At the r2SCAN molecular dynamics level, one impact of a neutral 25 eV He atom on adsorbate-free W(100) (normal incidence, impact parameters 1.18 Å to top-layer W and 1.37 Å to W at depth 1.5 Å, slab at 0 K, depth measured from the topmost host atom, positive inward) (remark: one trajectory, not a mean) shows a kinetic energy of the slab (at 12.3 fs) of 0.16 eV, a kinetic energy of the slab (at 14.5 fs) of 0.25 eV, a kinetic energy of the slab (at 24.7 fs) of 1.45 eV, a kinetic energy of the slab (at 31.7 fs) of 2.12 eV, a kinetic energy of the slab (at 33.1 fs) of 2.81 eV and a kinetic energy of the slab (at 45.1 fs) of 2.93 eV.

At the r2SCAN level, germanium-doped tetragonal Hf0.5Zr0.5O2 (P42/nmc) with 3.12% of cation sites taken by Ge and 3.12% of O sites empty without charge compensation (zero stress, one Zr16Hf15GeO62 special quasirandom structure (SQS)) (remark: not checked against measurements; the tetragonal cell is distorted, and is tetragonal only on average) shows a shortest edge of the pseudocubic cell of 5.078 Å, a middle edge of the pseudocubic cell of 5.081 Å and a longest edge of the pseudocubic cell of 5.223 Å.

At the PBEsol + Boltzmann transport with a constant mean free path level, PbLa3C in Pm-3m, no. 221 (r2SCAN-relaxed structure) (remark: the same calculation in r2SCAN missed its lab check) shows an apparent carrier density from the size of the mean Hall coefficient at 295 K of 0.829 ×10²² cm⁻³ and a Hall mobility at 295 K per nm of mean free path of 2.93 cm²/(V s).

At the CCSD(T)//ωB97X-D3(BJ) level, the gas-phase dissociative ionization e⁻ + LuMe3 → LuMe2⁺ + CH3 + 2 e⁻ (remark: not checked against measurements) shows a thermochemical threshold energy at 0 K of 8.75 eV.

At the ωB97M-V//ωB97X-D3(BJ) level, gaseous MoCp2Cl (name: chlorobis(cyclopentadienyl)molybdenum) (remark: spin-contaminated) shows a Mo 4d share of the orbital emptied by vertical ionization of 70 %, a C 2p share of the orbital emptied by vertical ionization of 18 %, a Cl 3p share of the orbital emptied by vertical ionization of 11 % and a root-mean-square radius of the orbital emptied by vertical ionization of 1.7 Å.

According to RPBE//r2SCAN+rVV10, the etch step Cl2(g) → Cl (on the site's neighbour Si) + Cl (on the site's own Si), with the surface's Si-Si parted (the first reaction of Cl2 near the Si-O back bond of (*O)(*Si)(*SiCl)SiCl; O inserted in one of its back bonds) on Si(100)-(2×1), with one Cl on each dimer atom (1.18 nm² cell) (remark: r2SCAN+rVV10 missed its lab check on barriers; another bond may react more easily) has an activation barrier (from the adsorbed state) of 1.05 eV, a transition-state energy (relative to the separated reactants) of 1.18 eV, a reverse barrier of 1.96 eV and an overall barrier (largest rise from any state to a later one) of 1.18 eV.

According to HSE06, interstitial N in Pb2ZrTiO6 in R3m (remark: the guest may have taken a host atom's site) has a distance from the N atom to its nearest neighbour, Ti (charge -3) of 1.84 Å.

At the ωB97M-V/SMD//B3LYP-D4 level, the first transition state in the aqueous cleavage of the Si-C bond of Si(OH)3-CH=CH2 (a cluster model of a low-k film, as made or after a plasma) by F⁻ (3 further explicit waters, etchant at 1 mol/L, associative path; at this point: Si-F forms) shows a Si-C Wiberg bond order (bond to the leaving group) of 0.73, an intrinsic atomic orbital charge on the central Si of 1.78 e, an intrinsic atomic orbital charge on the leaving C of -0.58 e and a Si-F Wiberg bond order (forming bond) of 0.24.

According to HSE06, Ge on Si's site in 3C-SiC in F-43m has a distance from the Ge atom to its nearest neighbour, C (charge 0) of 1.95 Å and a displacement of the Ge atom from the lattice site (charge 0) of 0.00 Å.

At the RPBE//rev-vdW-DF2 level, the reaction C2H2* → CHC* + H* on Al/Rh-terminated RhAl(110) (remark: not checked against measurements) shows a reaction energy (each species adsorbed separately) of 0.56 eV.

At the scalar-relativistic Hartree-Fock level, an isolated neutral B–Re atom pair (lowest state found, referenced to the free atoms) (remark: not checked against measurements) shows an interaction energy (0.5 Å apart) of 587.4 eV and an interaction energy (0.6 Å apart) of 330.9 eV.

At the r2SCAN+rVV10 level, an F atom (bonded to Sn; accepting an H bond from O; one of 2 alike) of intact adsorbed SnF4 on low-cristobalite SiO2 (101) facet terminated by single silanols at 4.9/nm² (at a coverage of 0.61/nm²) shows a bond length F-Sn of 1.93 Å, a hydrogen-bond length from H to its acceptor (accepted from O) of 1.70 Å and a height above the adsorbate-free surface's top heavy atom of 1.1 Å.

According to HSE06 ΔSCF on r2SCAN+rVV10 geometries, a C atom (in C4F5; bonded to 2 F and C, and to O of the surface) of reacted hexafluorobutadiene (split into C4F5 (on Hf and O) and F (on Hf)) on bare monoclinic HfO2(-111) (coverage 0.76 per nm²) (remark: not checked against measurements; other products may be lower) has a core-level C 1s binding-energy shift (relative to C bonded to 2 F and C in gaseous C4F6) of 0.56 eV.

According to HSE06, wurtzite-type Ga0.75Sc0.25N with indium substituted on 12.5% of the cation sites (zero stress, one Ga30Sc12In6N48 special quasirandom structure (SQS)) (remark: not checked against measurements) has an electromechanical coupling kt² of 6.9 %.

At the scalar-relativistic LDA level, an isolated neutral C–Ge atom pair (lowest state found, referenced to the free atoms) (remark: not checked against measurements) shows an interaction energy (0.125 Å apart) of 9186.5 eV, an interaction energy (0.15 Å apart) of 6623.0 eV, an interaction energy (0.2 Å apart) of 3755.2 eV, an interaction energy (0.25 Å apart) of 2340.8 eV, an interaction energy (0.3 Å apart) of 1574.4 eV and an interaction energy (0.35 Å apart) of 1108.3 eV.

According to r2SCAN, an O atom (bonded to 4 Zn at 1.92 to 2.15 Å) in amorphous InZnO_x (In/Zn = 1/3) (defect-free, melt-quenched sample 3) (remark: such values missed their lab check; a learned potential made the glass) has a quadrupole coupling C_Q of ¹⁷O of 3.26 MHz and a field-gradient asymmetry η of 0.28.

According to PBEsol ΔSCF on r2SCAN+rVV10 geometries, a Cl atom (bonded to Zr; accepting an H bond from O; Cl-Zr 2.59 Å; one of 3 alike) of intact adsorbed ZrCl4 on InGaZnO4 (amorphous, 6.9 surface OH per nm²) (at a coverage of 0.86/nm²) (remark: its lab check passed, but had no case like this; one small patch, and a learned potential made the glass; the surface is metastable, as it has a lower form; a bond of the surface opens) has a core-level Cl 2p3/2 binding energy (from the vacuum level of the adsorbate-free surface, calibrated to one measured line) of 202.65 eV.

At the RPBE//rev-vdW-DF2 level, CH2CC* → CHCC* + H* on Ru(10-11) (remark: not checked against measurements) shows a reaction energy (each species adsorbed separately) of -0.10 eV.

At the r2SCAN-D4//ωB97X-D3(BJ) level, the gas-phase addition reaction of MoO2Cl2 with SiH4 giving MoO(SiH3)(OH)Cl2 (remark: not checked against measurements) shows an activation enthalpy at 298 K (from separated reactants, singlet path) of 166.4 kJ/mol.

At the HSE06 on r2SCAN+rVV10 geometries level, free-standing rs-MgO(110) (bulk space group Fm-3m, thickness of 9 cation layers) (adsorbate-free) (remark: not checked against measurements; the k-mesh can miss a band edge) shows an ionisation energy (mean of both faces) of 5.49 eV, an electron affinity (mean of both faces) of 1.96 eV and a calculated band gap (counting any surface states) of 3.5 eV.

According to r2SCAN+rVV10, a surface In atom (bonded to 5 O, and to O of the adsorbate; 1.7 Å below the adsorbate-free surface's top heavy atom; one of 2 alike) beside the adsorbed product of the step O-H* + MoO2Cl2 → O-MoO2Cl* + HCl on bixbyite-phase In2O3(111) after hydroxylation, with 3.4 OH/nm² in bridging positions (at a coverage of 0.56/nm²) (remark: the product may have lower forms) has a shortest bond length In-O of 2.11 Å, a longest bond length In-O of 2.26 Å and a bond length In-O (to the adsorbate) of 2.32 Å.

At the ωB97X-D3(BJ) level, the gas-phase ligand exchange Pt(MeCp)(CH3)3 + SiH2Cl2 → Pt(MeCp)(CH3)2Cl + SiH2ClCH3 shows a Pt-C distance (reacting bond in the first reactant) of 2.05 Å, a Pt-C Mayer bond order (reacting bond in the first reactant) of 0.95, a Hirshfeld charge on the Pt in the first reactant of 0.49 e, a Si-Cl distance (reacting bond in the second reactant) of 2.04 Å, a Si-Cl Mayer bond order (reacting bond in the second reactant) of 1.18 and a Hirshfeld charge on the Si in the second reactant of 0.35 e.

According to r2SCAN-D4//PBE0-D3(BJ), the gas-phase reaction Se(NiPr2)2 → Se(NHiPr)(NiPr2) + propene (remark: not checked against measurements) has a reaction enthalpy at 298 K of 57.7 kJ/mol.

According to rev-vdW-DF2, SiH3SiH2 on the (111) surface of copper has a shortest bond from adsorbate Si to surface Cu of 2.29 Å, a shortest bond from adsorbate H to surface Cu of 1.67 Å, a longest Si-H bond length within the adsorbate of 1.62 Å and a Si-Si bond length within the adsorbate of 2.66 Å.

According to HSE06 on r2SCAN+rVV10 geometries, wurtzite-type AlN with scandium substituted on 33.3% of the cation sites (biaxially strained (+1%) (0001) film, single Al32Sc16N48 SQS, coherent polarization reversal through the layered hexagonal phase) has a calculated band gap (at the transition state) of 2.5 eV.

At the r2SCAN-D4/SMD//B3LYP-D4 with no outer waters level, the aqueous conversion of [RuO3(OH)(H2O)]⁻ (trigonal bipyramidal, triplet) to [RuO2(OH)3]⁻ (trigonal bipyramidal, triplet) (balanced by liquid water) (remark: not checked against measurements) shows a standard Gibbs energy change at 25 °C of 4.1 kJ/mol.

According to HSE06, an O atom (bonded to 2 Si at 1.61 to 1.62 Å with an angle of 132°; 2.9 Å into the amorphous SiO2 from the Si/SiO2 interface at the channel's upper face) in a stack of Al-doped HfO2/SiO2 on Si(001) (remark: one small model of the interface) has an intrinsic-atomic-orbital (IAO) charge of O (ground state) of -0.94 e.

According to ωB97M-V//ωB97X-D3(BJ), OAc⁻ formation from gaseous TaCl4(OAc) by electron-induced ion-pair dissociation, leaving TaCl4⁺ (remark: not checked against measurements) has a thermochemical threshold energy at 0 K of 8.34 eV.

According to RPBE//rev-vdW-DF2, SiH3N(CH3)2 adsorbed on the (131) surface of C54-phase TiSi2 with mixed Si/Ti termination (lattice parameters a < b < c) (remark: the same calculation in rev-vdW-DF2 missed its lab check on binding energies; some starts fell apart, so it may be short-lived) has a harmonic free energy of adsorption at 10 Pa (200 °C) of 0.76 eV, a harmonic free energy of adsorption at 10 Pa (300 °C) of 1.04 eV and a harmonic free energy of adsorption at 10 Pa (400 °C) of 1.32 eV.

According to transition-state theory on optB88-vdW//r2SCAN+rVV10, the reaction O-H* + AlMe3 → O-AlMe2* + CH4 (AlMe3 = trimethylaluminium) at a full inhibitor layer of acetic acid (bound by AcOH + OH* → C2H3O2* + H2O; 5.4 per nm²), less one molecule per cell, on amorphous Al2O3 with 7.2 OH per nm² (1.11 nm² cell, gas at 10 Pa) (remark: not checked against measurements; one patch of a glass that a learned potential made; the reference layer relaxed to a lower form; the slab has a lower form; with estimated vibrations) has a Arrhenius activation energy of desorption of the gaseous product (250 °C) of 0.06 eV and a log10 of the rate constant of desorption of the gaseous product in s⁻¹ (250 °C) of 12.5.

According to r2SCAN-D4//ωB97X-D3(BJ), the reactant complex of the gas-phase ligand exchange Pt(MeCp)(CH3)3 + BCl3 → Pt(MeCp)(CH3)2Cl + BCl2CH3 (singlet) (remark: not checked against measurements) has an enthalpy at 298 K relative to the separated reactants of -56.1 kJ/mol.

At the transition-state theory on r2SCAN+rVV10 level, the reaction Mo(PhEt)2 → Mo(PhEt)* + PhEt* (Mo(PhEt)2 = bis(ethylbenzene)molybdenum) at a full inhibitor layer of ethanol (bound by EtOH → C2H5O* + ½ H2; 6.7 per nm²) on TiN (100), bare (lateral cell area 1.78 nm², under 10 Pa of gas) (remark: not checked against measurements; a structure isn't fully relaxed; a surface atom is drawn up, over an unknown barrier; from a constrained structure, not a true saddle; its electronic state is in doubt; the final products' energy is unknown; with estimated vibrations) shows a log10 of the net rate per site in s⁻¹, ignoring competing reactions (150 °C) of -91.4, a log10 of the net rate per site in s⁻¹, ignoring competing reactions (250 °C) of -74.3 and a log10 of the net rate per site in s⁻¹, ignoring competing reactions (350 °C) of -62.6.